Calculated properties

clean Ru(10$\bar{1}$0), recoil ejection of Ru from the surface, recoil direction 50° off the outward surface normal, random unblocked azimuth, given to an outermost Ru atom with 8 Ru-Ru bonds to the surface, 0.92 nm² supercell, 0 K / DFT (r2SCAN) / ⟨d(Ru-Ru)⟩ to the surface before the kick: 2.63 Å / atoms-in-molecules (AIM) charge on the kicked Ru before the impulse: -0.05 e / mean partial charge from Bader analysis on the ruthenium attached to it before momentum transfer: -0.01 e